Q: What does r2SCAN+rVV10 with HSE06 band edges give for I41/amd TiO2(112) on F-43m GaP(100)?
A: The ΔE_v (TiO2 relative to GaP) is -2.58 eV and the ΔE_c (TiO2 relative to GaP) is -1.20 eV.

Task: estimate the r2SCAN+rVV10 with HSE06 band edges result for R-3 CrCl3(0001) on R-3m Ca2Pt3O8(0001).
Answer: ΔE_v (CrCl3 relative to Ca2Pt3O8) -1.95 eV and ΔE_c (CrCl3 relative to Ca2Pt3O8) -1.00 eV

Task: estimate the DFT-r2SCAN result for ErIrB4 (Pbam).
Answer: G 152 GPa and Young's modulus (Y) 377 GPa

Q: What does r2SCAN+rVV10 give for orthorhombic ruthenium diphosphide (001) deposited on orthorhombic zinc silicon nitride (120)?
A: The interface separation energy is 2.55 J/m^2, the shortest interatomic distance across the interface is 1.76 Å and the interfacial dipole energy is 0.476 eV.

Q: What does r2SCAN with hybrid band edges give for the interface between amorphous Mg0.5Si0.5O1.09N0.27 and 4H-SiC (remark: a learned potential made the glass)?
A: The valence band offset (VBO, hole barrier) is 1.74 eV.

Task: estimate the r2SCAN+rVV10 with HSE06 band edges result for trigonal magnesium iodide (0001) on a cubic K2Pt(111) substrate.
Answer: ΔE_v (MgI2 relative to K2Pt) -3.22 eV and ΔE_c (MgI2 relative to K2Pt) -0.910 eV

Task: estimate the r2SCAN+rVV10 result for Pmc21 AlInN2(010) [wurtzite (10-10)] on Pna21 ZnGeN2(120), fit 3.
Answer: interface separation energy 3.98 J/m^2, shortest interatomic distance across the interface 1.90 Å and interfacial dipole energy -0.827 eV

Task: estimate the r2SCAN+rVV10 result for La2H4Br (R-3m, #166).
Answer: crystal density 5.39 g/cm3, energy relative to competing phases 32 meV per atom, cohesive energy per atom 3.78 eV per atom and electronic density of states at the Fermi level N(E_F) 0.25 per eV per atom

Q: What does r2SCAN+rVV10 give for cubic Nb3Te(110) deposited on rhombohedral gallium oxide (01-12)?
A: The shortest interatomic distance across the interface is 1.91 Å and the interfacial dipole energy is -1.07 eV.

Task: estimate the r2SCAN+rVV10 result for cubic nickel disilicide (111) deposited on cubic zinc sulfide (111)B, fit 3 (remark: this method failed a lab check: work of separation).
Answer: interface separation energy 1.04 J/m^2

Task: estimate the r2SCAN+rVV10 result for cubic sodium fluoride (100) deposited on cubic Ca3PN(110).
Answer: interface separation energy 0.451 J/m^2, shortest interatomic distance across the interface 2.30 Å and interfacial dipole energy -0.785 eV

Q: What does DFT-r2SCAN give for Sn2CuHf6 (P-62m, #189) (partner: sapphire(0001), face: (0 0 1))?
A: The r2SCAN work of adhesion W_ad to α-Al₂O₃(0001) is 2.92 J/m^2.

Task: estimate the r2SCAN+rVV10 result for Hf3CP (Cmcm).
Answer: adhesion energy per unit area on Cu(111) calculated with r2SCAN+rVV10 2.86 J/m^2, interface energy with Cu(111) (r2SCAN+rVV10) 1.14 J/m^2 and wetting ratio W_ad/2γ with Cu(111) (r²SCAN+rVV10) 0.77

Task: estimate the HSE06+SOC result for an AlxGa1−xN (x = 0.625)/InxAl1−xN (x = 0.0625) heterostructure on a (10−10) AlN substrate (remark: this method failed a lab check: barrier for holes).
Answer: ΔE_v (Al0.625Ga0.375N relative to In0.0625Al0.9375N) 0.213 eV

Q: What does r2SCAN with HSE06 band edges give for Mo on Si(111)?
A: The barrier height Φ_Bn is 0.465 eV and the barrier height Φ_Bp is 0.654 eV.
As measured, Mo on Si has a Schottky barrier for electrons of 0.68 eV (300 K) and a Schottky barrier for holes of 0.42 eV (300 K).

Task: estimate the r2SCAN+rVV10 result for cubic magnesium oxide (100) deposited on orthorhombic copper antimony disulfide (001).
Answer: interface separation energy 0.456 J/m^2, shortest interatomic distance across the interface 2.93 Å and interfacial dipole energy -0.357 eV

Q: What does DFT-r2SCAN give for Hf6BSb2 (P-62m, #189)?
A: The crystal density is 12.41 g/cm3, the energy relative to competing phases is -12 meV per atom, the cohesive energy per atom is 6.07 eV per atom and the electronic density of states at the Fermi level N(E_F) is 0.27 per eV per atom.

Q: What does r2SCAN+rVV10 with HSE06 band edges give for monoclinic tantalum oxynitride (100) on a tetragonal Zr3GeO8(001) substrate?
A: The ΔE_v (TaON relative to Zr3GeO8) is 1.22 eV and the ΔE_c (TaON relative to Zr3GeO8) is -1.41 eV.

Task: estimate the r2SCAN+rVV10 result for orthorhombic YGe3(001) deposited on trigonal CaMg2Sb2(0001).
Answer: shortest interatomic distance across the interface 2.59 Å and interfacial dipole energy 0.433 eV

Task: estimate the r2SCAN+rVV10 result for Fm-3m NaF(100) on I4/mcm Ba3SiO5(001).
Answer: interface separation energy 0.350 J/m^2, shortest interatomic distance across the interface 2.29 Å and interfacial dipole energy 0.317 eV

Q: What does DFT-r2SCAN give for CaCdHf2O6 (R-3)?
A: The magnetic moment is 0.00 μ_B/atom.

Q: What does r2SCAN+rVV10 give for trigonal magnesium iodide (0001) deposited on cubic gallium arsenide (110), fit 3?
A: The interface separation energy is 0.168 J/m^2, the shortest interatomic distance across the interface is 3.82 Å and the interfacial dipole energy is -0.124 eV.

Task: estimate the r2SCAN+rVV10 with HSE06 band edges result for tetragonal magnesium antimonate (100) on a tetragonal palladium sulfide (001) substrate.
Answer: ΔE_v (MgSb2O6 relative to PdS) -2.46 eV and ΔE_c (MgSb2O6 relative to PdS) -0.0650 eV

Task: estimate the r2SCAN+rVV10 result for P-6m2 WC(10-10) on P63/mcm Zr5Al3C(0001), fit 3.
Answer: interface separation energy 4.37 J/m^2, shortest interatomic distance across the interface 2.03 Å and contact potential difference V_CPD 1.38 eV

Task: estimate the r2SCAN+rVV10 result for hexagonal zirconium diboride (11-20) deposited on cubic gallium phosphide (100), fit 2.
Answer: shortest interatomic distance across the interface 2.11 Å and interfacial dipole energy -0.351 eV

Task: estimate the r2SCAN+rVV10 with HSE06 band edges result for hexagonal gallium nitride (10-10) with a cubic aluminum(100) overlayer (remark: this method failed a lab check: a barrier's change between two metals on one substrate).
Answer: barrier height Φ_Bn 0.945 eV and barrier height Φ_Bp 2.25 eV
Measurements on Al on GaN find a Schottky barrier for electrons of 0.8 eV (n-type, chemically cleaned, air-exposed, SXPS) and a Schottky barrier for holes of 2.5 eV (p-type, chemically cleaned, air-exposed, SXPS).

Q: What does r2SCAN+rVV10 with HSE06 band edges give for cubic lead sulfide (100) on a cubic strontium zirconate (100) substrate?
A: The ΔE_v (PbS relative to SrZrO3) is 1.99 eV and the ΔE_c (PbS relative to SrZrO3) is -2.41 eV.

Q: What does r2SCAN+rVV10 give for HgTh6Te5 (P4/mmm) (no spin)?
A: The crystal density is 10.92 g/cm3, the cohesive energy per atom is 5.38 eV per atom and the electronic density of states at the Fermi level N(E_F) is 0.51 per eV per atom.

Task: estimate the a dielectric-dependent hybrid+SOC result for a β-Al0.25In0.25Ga1.5O3/β-AlInxGa1−xO3 (x = 0.5) heterostructure on a (010) β-AlIn0.5Ga0.5O3 substrate.
Answer: ΔE_c (β-AlIn0.5Ga0.5O3 relative to β-Al0.25In0.25Ga1.5O3) 0.0900 eV, calculated bandgap of β-Al0.25In0.25Ga1.5O3 4.94 eV and calculated bandgap of β-AlIn0.5Ga0.5O3 5.14 eV

Q: What does DFT-r2SCAN give for In2Sc6O (110) (Fm-3m, #225)?
A: The γ_surf is 1.33 J/m^2.

Task: estimate the r2SCAN+rVV10 with HSE06 band edges result for tetragonal Ag2BaGeS4(100) on an orthorhombic Ag2BaSnS4(010) substrate.
Answer: ΔE_v (Ag2BaGeS4 relative to Ag2BaSnS4) -0.123 eV and ΔE_c (Ag2BaGeS4 relative to Ag2BaSnS4) 0.183 eV

Task: estimate the r2SCAN+rVV10 with HSE06 band edges result for Pnma Ca2SiO4(010) on Immm CsS(011).
Answer: ΔE_v (Ca2SiO4 relative to CsS) -2.58 eV and ΔE_c (Ca2SiO4 relative to CsS) 0.650 eV